Q: What does DFT-r2SCAN give for BaRuOF4 in Pbcm?
A: The ⟨V_Bader⟩(Ba) is 23.1 Å3, the ⟨V_Bader⟩(Ru) is 10.6 Å3, the ⟨V_Bader⟩(O) is 12.1 Å3 and the ⟨V_Bader⟩(F) is 13.3 Å3.

Q: What does DFT-r2SCAN give for SnPd4Mg5 in #123?
A: The ⟨V_Bader⟩(Mg) is 5.9 Å3, the ⟨V_Bader⟩(Pd) is 27.1 Å3 and the ⟨V_Bader⟩(Sn) is 34.4 Å3.

Q: What does DFT-r2SCAN give for Pt12Ni3Co in #123?
A: The ⟨V_Bader⟩(Co) is 9.7 Å3, the ⟨V_Bader⟩(Ni) is 9.9 Å3 and the ⟨V_Bader⟩(Pt) is 15.9 Å3.

Task: estimate the DFT-r2SCAN result for Rh3Zr2Si4 in #64.
Answer: ⟨V_Bader⟩(Zr) 13.7 Å3, ⟨V_Bader⟩(Rh) 18.1 Å3 and ⟨V_Bader⟩(Si) 13.3 Å3

Task: estimate the DFT-r2SCAN result for MoRu2Ge in #123.
Answer: ⟨V_Bader⟩(Ru) 15.3 Å3, ⟨V_Bader⟩(Mo) 13.9 Å3 and ⟨V_Bader⟩(Ge) 11.4 Å3

Q: What does DFT-r2SCAN give for Ti3NbZn in C2/m?
A: The ⟨V_Bader⟩(Ti) is 13.7 Å3, the ⟨V_Bader⟩(Nb) is 23.1 Å3 and the ⟨V_Bader⟩(Zn) is 19.9 Å3.

Q: What does DFT-r2SCAN give for Mg3K2RbH9 in #166?
A: The ⟨V_Bader⟩(Rb) is 25.8 Å3, the ⟨V_Bader⟩(K) is 21.5 Å3, the ⟨V_Bader⟩(Mg) is 5.9 Å3 and the ⟨V_Bader⟩(H) is 14.4 Å3.

Task: estimate the r2SCAN+rVV10 result for RbKNaCl3 in P21/m.
Answer: ⟨V_Bader⟩(Rb) 28.1 Å3, ⟨V_Bader⟩(K) 21.3 Å3, ⟨V_Bader⟩(Na) 9.8 Å3 and ⟨V_Bader⟩(Cl) 37.6 Å3

Q: What does DFT-r2SCAN give for MnNbP2 in #62?
A: The ⟨V_Bader⟩(Nb) is 13.1 Å3, the ⟨V_Bader⟩(Mn) is 10.5 Å3 and the ⟨V_Bader⟩(P) is 17.6 Å3.

Q: What does DFT-r2SCAN give for PtP2O7 in #2?
A: The ⟨V_Bader⟩(Pt) is 12.1 Å3, the ⟨V_Bader⟩(P) is 2.8 Å3 and the ⟨V_Bader⟩(O) is 14.5 Å3.

Task: estimate the DFT-r2SCAN result for GaScCa2S5 in #36.
Answer: ⟨V_Bader⟩(Ca) 13.7 Å3, ⟨V_Bader⟩(Sc) 10.1 Å3, ⟨V_Bader⟩(Ga) 11.7 Å3 and ⟨V_Bader⟩(S) 28.1 Å3

Task: estimate the DFT-r2SCAN result for FrAmF6 in R-3.
Answer: ⟨V_Bader⟩(Fr) 40.1 Å3, ⟨V_Bader⟩(Am) 14.4 Å3 and ⟨V_Bader⟩(F) 17.5 Å3

Q: What does DFT-r2SCAN give for IrBe5 in F-43m?
A: The ⟨V_Bader⟩(Ir) is 32.4 Å3 and the ⟨V_Bader⟩(Be) is 2.1 Å3.

Task: estimate the DFT-r2SCAN result for Al8LaSr3 in #156.
Answer: ⟨V_Bader⟩(La) 24.8 Å3, ⟨V_Bader⟩(Sr) 19.3 Å3 and ⟨V_Bader⟩(Al) 24.6 Å3

Q: What does DFT-r2SCAN give for InAu12Mg3 in #123?
A: The ⟨V_Bader⟩(Mg) is 5.6 Å3, the ⟨V_Bader⟩(Au) is 20.8 Å3 and the ⟨V_Bader⟩(In) is 15.6 Å3.

Q: What does DFT-r2SCAN give for Y4La3 in #139?
A: The ⟨V_Bader⟩(La) is 37.3 Å3 and the ⟨V_Bader⟩(Y) is 33.6 Å3.

Task: estimate the r2SCAN+U+rVV10 result for Al2NiCl8 in #15.
Answer: ⟨V_Bader⟩(Ni) 10.2 Å3, ⟨V_Bader⟩(Al) 4.6 Å3 and ⟨V_Bader⟩(Cl) 31.1 Å3

Task: estimate the DFT-r2SCAN result for Y2CoNiGe4 in Amm2.
Answer: ⟨V_Bader⟩(Y) 15.6 Å3, ⟨V_Bader⟩(Co) 14.2 Å3, ⟨V_Bader⟩(Ni) 14.6 Å3 and ⟨V_Bader⟩(Ge) 20.1 Å3

Task: estimate the r2SCAN+rVV10 result for C8H26O4Pt2 in #2.
Answer: ⟨V_Bader⟩(Pt) 14.6 Å3, ⟨V_Bader⟩(H) 6.2 Å3, ⟨V_Bader⟩(C) 9.8 Å3 and ⟨V_Bader⟩(O) 12.6 Å3

Q: What does DFT-r2SCAN give for Co2YGe4 in #62?
A: The ⟨V_Bader⟩(Y) is 14.2 Å3, the ⟨V_Bader⟩(Co) is 13.2 Å3 and the ⟨V_Bader⟩(Ge) is 17.0 Å3.

Q: What does DFT-r2SCAN give for Ir5NiFe2 in #139?
A: The ⟨V_Bader⟩(Fe) is 9.1 Å3, the ⟨V_Bader⟩(Ni) is 10.4 Å3 and the ⟨V_Bader⟩(Ir) is 15.7 Å3.

Task: estimate the DFT-r2SCAN result for PdMnAs6 in #12.
Answer: ⟨V_Bader⟩(Mn) 11.6 Å3, ⟨V_Bader⟩(Pd) 17.8 Å3 and ⟨V_Bader⟩(As) 21.4 Å3

Q: What does r2SCAN+rVV10 give for K3RbCs2Br6 in #12?
A: The ⟨V_Bader⟩(Cs) is 39.7 Å3, the ⟨V_Bader⟩(Rb) is 30.3 Å3, the ⟨V_Bader⟩(K) is 22.6 Å3 and the ⟨V_Bader⟩(Br) is 48.4 Å3.

Task: estimate the r2SCAN+rVV10 result for C10H6N2O4 in #2.
Answer: ⟨V_Bader⟩(C) 10.0 Å3, ⟨V_Bader⟩(H) 5.9 Å3, ⟨V_Bader⟩(O) 15.9 Å3 and ⟨V_Bader⟩(N) 7.1 Å3

Task: estimate the r2SCAN+U result for quadruple perovskite Cr4Cu3CeO12.
Answer: ⟨V_Bader⟩(Ce) 14.2 Å3, ⟨V_Bader⟩(Cu) 9.2 Å3, ⟨V_Bader⟩(Cr) 7.2 Å3 and ⟨V_Bader⟩(O) 10.3 Å3

Q: What does r2SCAN+rVV10 give for LuTeCl in #59?
A: The ⟨V_Bader⟩(Lu) is 14.9 Å3, the ⟨V_Bader⟩(Te) is 43.3 Å3 and the ⟨V_Bader⟩(Cl) is 34.4 Å3.

Task: estimate the r2SCAN+U+rVV10 result for N2H8TiF5 in #62.
Answer: ⟨V_Bader⟩(N) 14.3 Å3, ⟨V_Bader⟩(H) 2.4 Å3, ⟨V_Bader⟩(Ti) 8.1 Å3 and ⟨V_Bader⟩(F) 15.0 Å3

Q: What does DFT-r2SCAN give for Y3CmS6 in #11?
A: The ⟨V_Bader⟩(Y) is 14.5 Å3, the average QTAIM atomic volume of Cm is 19.4 Å3 and the ⟨V_Bader⟩(S) is 28.8 Å3.

Task: estimate the DFT-r2SCAN result for Pd6Mg2BP in #2.
Answer: ⟨V_Bader⟩(Mg) 6.0 Å3, ⟨V_Bader⟩(Pd) 19.6 Å3, ⟨V_Bader⟩(B) 6.4 Å3 and ⟨V_Bader⟩(P) 14.6 Å3

Task: estimate the r2SCAN+rVV10 result for Sn5SbTe4 in #139.
Answer: ⟨V_Bader⟩(Sn) 25.7 Å3, ⟨V_Bader⟩(Sb) 34.0 Å3 and ⟨V_Bader⟩(Te) 36.6 Å3

Q: What does DFT-r2SCAN give for Mg3Sc2TaN6 in C2/m?
A: The ⟨V_Bader⟩(Mg) is 4.8 Å3, the ⟨V_Bader⟩(Sc) is 8.3 Å3, the ⟨V_Bader⟩(Ta) is 9.7 Å3 and the ⟨V_Bader⟩(N) is 14.8 Å3.

Q: What does DFT-r2SCAN give for AuTa4C3 in #194?
A: The ⟨V_Bader⟩(Ta) is 11.9 Å3, the ⟨V_Bader⟩(Au) is 22.1 Å3 and the ⟨V_Bader⟩(C) is 11.3 Å3.